Simulation summary

Task: estimate the a collision-limit estimate on r2SCAN-D4//PBE0-D3(BJ) with Lindemann falloff result for the gas-phase reaction Al(C2H5)Cl2 → Al(CH2)Cl2 + CH3 (remark: not checked against measurements).
Answer: log10 of an upper bound on the rate constant in s⁻¹ (300 °C, in 100 Pa of N2) -10.2

Task: estimate the r2SCAN-D4//ωB97X-D3(BJ) result for the gas-phase dissociative electron attachment e⁻ + LaCl2(NEtMe) → LaCl(NEtMe) + Cl⁻ (remark: not checked against measurements).
Answer: thermochemical threshold energy at 0 K 1.79 eV